DFT results

| compound | space group | method | result | experimental value |
|---|---|---|---|---|
| tetragonal VPdAs | No. 129 | r2SCAN meta-GGA | density 8.24 g/cm³; energy above competing phases 119 meV/atom; cohesive energy 4.27 eV/atom; states at Fermi level 0.52 per eV per atom | - |
| alpha-Gd₂S₃ | - | r2SCAN meta-GGA | density 6.12 g/cm³; cohesive energy 5.74 eV/atom | density 6.15 g/cm³ (orthorhombic) |
| tetragonal ReOsAl₂ | No. 129 | r2SCAN meta-GGA | density 12.85 g/cm³; energy above competing phases 27 meV/atom; cohesive energy 6.17 eV/atom; states at Fermi level 0.31 per eV per atom | - |
| Ca2InOsO6 | P21/c | r2SCAN meta-GGA | density 6.53 g/cm³; cohesive energy 5.42 eV/atom | - |